Calculations on the (Cᵢ–S_C) defect complex in 4H-SiC (4H polytype, charge +1, spin 1/2, on the hexagonal site of C, about C1 symmetry, nucleus: Si with 4 C at 1.73 to 1.89 Å, 1.73 Å from the atom with the most spin) with PBEsol on HSE06 geometries (remark: the isotropic part lacks core polarization) yield an isotropic ²⁹Si hyperfine coupling a of 18.7 MHz and an axial ²⁹Si hyperfine coupling b (A∥ = a + 2b) of 0.97 MHz.